Calculated properties

formula  symmetry  method  result
Y₅Zr₂N₆F₂  #166  r2SCAN  volume 14 Å³/atom
ordered Zr₀.₅Ti₀.₅Te  #187  r2SCAN+rVV10  bulk modulus 100 GPa
Ge5Te2S8  I-4  r2SCAN  volume 27 Å³/atom
AlGe₁₄Si  #216  r2SCAN  magnetic moment 0.0 μB/atom